| compound | space group | method | remark | top optical phonon [cm-1] |
|---|---|---|---|---|
| Sr3W2O9 | C2/c | HSE | without LO-TO splitting | 917 |